| formula | symmetry | system | functional | remark | result | expt. |
|---|---|---|---|---|---|---|
| In4S5Se | C2 | pressure: 4 GPa | DFT (PBE) | - | first-shell S bond distance (max.) 2.745 Å; volume change -5.050 % | - |
| Sc2In2AlN5 | C2/m | +1.5% uniaxial strain along [010], other dimensions held | DFT (PBE) | doubtful | harmonic average of the effective mass of holes over crystal directions 0.750 mₑ | - |
| Re3Fe3Pd2 | Amm2 | - | MACE-MPA-0 (machine-learned potential) | - | lowest optical-branch frequency at the BZ center (negative for an imaginary mode) 81.16 1/cm | - |
| VSiC2 | P3m1 | - | DFT (PBE) | - | bulk modulus B0 205 GPa | - |
| Zn2SSe | P-4m2 | uniaxial [001] strain of +2.4%, laterally clamped | GW (G0W0@PBE) | - | calculated minimum vertical band gap 2.280 eV | - |
| BN | - | sheet, +1.6% biaxial strain in its plane | GFN1-xTB (tight binding) | - | energy relative to the unstrained structure 15.19 meV per atom; average in-plane stress (tensile positive) 5.389 N/m | - |
| Ba2Mn2Sb3Bi | Immm | under biaxial strain of +1.5% in the (001) plane | DFT (PBE) | - | calculated band-gap energy 0.00 eV | - |
| GeSiO4 | Ima2 | - | HSE06@PBE | - | calculated band-gap energy 6.14 eV | - |
| TiTaO4 | P-4m2 | at the lattice parameters of YTaO4 | r2SCAN meta-GGA | - | mean density of states in a window of roughly ±0.2 eV centred on EF 0.282 states/eV per atom; spin polarisation near the Fermi level 78.07 %; maximum spin magnetic moment on a single atom 0.637 μ_B | - |
| InGaAl2N4 | Pm | - | r2SCAN meta-GGA | doubtful: it includes the strain energy of another functional's geometry | formation energy per atom -0.91 eV per atom | - |
| YRh3C | Pm-3m | under uniaxial strain of +1.5% in the [111] direction | PET-OMAD-S (machine-learned potential) | - | energy relative to the unstrained structure 1.942 meV per atom; σ (uniaxial, tension positive) 2.989 GPa | - |
| tetragonal barium tungstate | - | - | MACE-MPA-0 (machine-learned potential) | - | ΔE relative to Cmcm -59.06 meV per atom | - |
| Sn4C3Ge | Amm2 | - | DFT (PBE) | - | mean density of states in a window of roughly ±0.2 eV centred on EF 0.112 states/eV per atom | - |
| Hf2ZrNbO8 | R3m | - | MACE-MPA-0 (machine-learned potential) | - | isotropic shear modulus μ (Hill approximation) 95.12 GPa; E_Hill 254.3 GPa; second-order elastic constant C11 386.6 GPa; second-order elastic constant C12 167.1 GPa; second-order elastic constant C13 226.6 GPa; second-order elastic constant C33 319.8 GPa | - |
| zinc hexafluorostannate | Pm | under biaxial strain of -1% in the (100) plane | r2SCAN+D3(BJ)-ATM | - | calculated band-gap energy 2.55 eV | - |
| Nb2AsP | Imm2 | - | DFT (PBE) | doubtful: it includes the strain energy of another functional's geometry | formation energy per atom -0.85 eV per atom | - |
| Zn2SeTe | R3m | under uniaxial strain of -1% in the [0001] direction | PBE0@PBE | - | calculated band-gap energy 2.14 eV | unstrained ZnSe0.5Te0.5 (alloy, F-43m): band gap = 2.12 eV |
| tetragonal silver gallium sulfide | - | - | PET-OMat-S (machine-learned potential) | - | lowest optical-branch frequency at the BZ center (negative for an imaginary mode) 35.85 1/cm | - |
| MgCd2ZnTe4 | Cm | - | r2SCAN meta-GGA | - | harmonic average of the effective mass of holes over crystal directions 0.281 mₑ | - |
| antimony sulfobromide | Pnma | under biaxial strain of +1.2% in the (100) plane | PET-MAD-S 1.6+D3(BJ) (machine-learned potential) | - | energy relative to the unstrained structure 0.994 meV per atom; average in-plane stress (σxx + σyy)/2 (tensile > 0) 0.498 GPa | - |
| RuCoAl | Cmcm | - | DFT-LDA | - | mean density of states in a window of roughly ±0.2 eV centred on EF 1.057 states/eV per atom; spin polarisation near the Fermi level -11.78 %; maximum spin magnetic moment on a single atom 1.371 μ_B | - |
| InGaAlN3 | P3m1 | - | DFT (PBEsol) | - | second-order elastic constant C33 364.0 GPa; second-order elastic constant C44 67.11 GPa | - |
| GeSi5N8 | I-4 | +0.8% biaxial strain in the (001) plane | HSE06@PBE | - | calculated minimum vertical band gap 5.151 eV | - |
| TaNbC | P2/m | under biaxial strain of +1% in the (001) plane | DFT (PBEsol) | - | mean density of states in a window of roughly ±0.2 eV centred on EF 0.307 states/eV per atom; energy relative to the unstrained structure 3.740 meV per atom; average in-plane stress (σxx + σyy)/2 (tensile > 0) 4.637 GPa | - |
| CaGaSnH | P3m1 | - | HSE06 hybrid DFT | - | calculated band-gap energy 0.63 eV | - |
| ZrWTe4 | P2/m | - | revPBE | - | calculated band-gap energy 0.00 eV | - |
| hafnium titanate | Pmmm | under biaxial strain of -2% in the (001) plane | r2SCAN meta-GGA | - | average in-plane stress (σxx + σyy)/2 (tensile > 0) -13.59 GPa | - |
| CoRhAl | Pmmm | - | SevenNet-0 (machine-learned potential) | without LO-TO splitting | maximum zone-center phonon frequency (no LO-TO splitting) 396 1/cm | - |
| InGa3S4 | P3m1 | under uniaxial strain of -3% in the [1-100] direction | PBE+D3(BJ) | - | strain averaged over the two transverse directions 0.756 % | - |
| Ti2CoCu | P4mm | - | EAM (force field) | - | isotropic shear modulus μ (Hill approximation) 33.74 GPa; E_Hill 92.47 GPa; second-order elastic constant C11 125.4 GPa; second-order elastic constant C12 115.0 GPa; second-order elastic constant C13 112.5 GPa; second-order elastic constant C33 138.3 GPa | - |
| KLaPt2Sb2 | Pmm2 | under biaxial strain of -1.5% in the (001) plane | DFT (PBEsol) | - | mean density of states in a window of roughly ±0.2 eV centred on EF 0.559 states/eV per atom | - |
| MnSb2Se2Te2 | - | nanosheet | HSE06 hybrid DFT | - | total magnetic moment per atom 0.71 μ_B/atom | - |